1. interstitial H in amorphous In-Sn-Zn oxide (In:Sn:Zn = 1:1:1), 150-atom sample no. 5: HSE06 (relaxed in HSE06) (remark: a learned potential made the glass; the activation energy is too high, to judge by measurements on In-Ga-Zn oxides) percolation barrier for migration, referenced to the deepest site, charge +1 1.49 eV
2. H interstitial in amorphous In-Sn-O (In:Sn = 5:1), 155-atom sample no. 6: DFT-r2SCAN (remark: a learned potential made the glass; the activation energy is too high, to judge by measurements on In-Ga-Zn oxides) percolation barrier for migration, referenced to the deepest site, charge +1 1.22 eV
3. H interstitial defect in amorphous SnO₂, mean over samples: DFT-HSE06 (remark: a learned potential made the glass; the activation energy is too high, to judge by measurements on In-Ga-Zn oxides) percolation barrier for migration, referenced to the deepest site, charge +1 1.32 eV
4. H interstitial in amorphous In-Ga-Zn-O (In:Ga:Zn = 1:4:1), 174-atom sample no. 6: HSE06 (relaxed in HSE06) (remark: a learned potential made the glass; the activation energy is too high, to judge by measurements) percolation barrier for migration, referenced to the deepest site, charge +1 1.37 eV